Within r2SCAN+rVV10, monoclinic HgCdO2(100) covered by fcc platinum(111), fit 2 (remark: this method failed a lab check: work of separation) is found to have a work of separation per unit area of 1.56 J/m².
rhombohedral KHoS2(0001) covered by tetragonal Zr2Ni(211) was studied in r2SCAN+rVV10, where its minimum distance across the interface d_min equals 3.52 Å and its interfacial dipole equals 1.97 eV.
Within r2SCAN+rVV10, hexagonal pentatitanium trisilicide (10-10) covered by bcc chromium(110) is found to have a work of separation per unit area of 4.72 J/m², a minimum distance across the interface d_min of 2.37 Å and a contact potential difference V_CPD of 0.0475 eV.
Within r2SCAN+rVV10, tetragonal tantalum dioxide (100) covered by cubic LaPb3(110) is found to have a work of separation per unit area of 1.08 J/m², a minimum distance across the interface d_min of 2.35 Å and a contact potential difference V_CPD of -1.19 eV.